Simulation summary

r²SCAN+rVV10 run on trigonal HfSn₃S₃Se₅ (P3m1) finished: hole mass (harmonic mean over directions) = 0.603 m_e
DFT (PBEsol) run on rhombohedral LiLuS₂ (R3̄m) finished: hole mass (harmonic mean over directions) = 0.822 m_e, shear modulus (Hill average) = 36.68 GPa, Young's modulus (Hill average) = 90.03 GPa, elastic constant C11 = 129.1 GPa, elastic constant C12 = 31.94 GPa
r2SCAN meta-GGA run on hexagonal BaSn₃O₄ (P6̄2c) finished: hole mass (harmonic mean over directions) = 0.847 m_e
AM05 run on tetragonal Al₈NP₇ (P4̄m2) finished: hole mass (harmonic mean over directions) = 0.487 m_e
r2SCAN meta-GGA run on CsNCO (R3m) (remark: doubtful) finished: hole mass (harmonic mean over directions) = 3.051 m_e
r2SCAN meta-GGA run on cubic Sr₂ScSbO₆ (Fm3̄m) (remark: doubtful) finished: hole mass (harmonic mean over directions) = 1.173 m_e
DFT (PBEsol) run on monoclinic Ra₃Sr₃SO₅ (Cm) (remark: doubtful) finished: hole mass (harmonic mean over directions) = 1.471 m_e
r2SCAN meta-GGA run on monoclinic Li₂ThGeSe₃S (Pm) finished: hole mass (harmonic mean over directions) = 0.515 m_e, highest zone-centre vibration of the computed cell = 276.1 cm⁻¹
r2SCAN meta-GGA run on orthorhombic NaHSe (Ama2) (remark: doubtful) finished: hole mass (harmonic mean over directions) = 1.212 m_e
SCAN+rVV10 run on tetragonal BeNaAgSiSe₄ (I4̄) finished: hole mass (harmonic mean over directions) = 1.206 m_e
DFT-LDA run on half-Heusler ZrRuTe finished: hole mass (harmonic mean over directions) = 0.692 m_e
rVV10 run on rhombohedral In₃GaSe₂S₂ (R3m) (remark: doubtful: the gap is so narrow that the bands may be inverted) finished: hole mass (harmonic mean over directions) = 0.187 m_e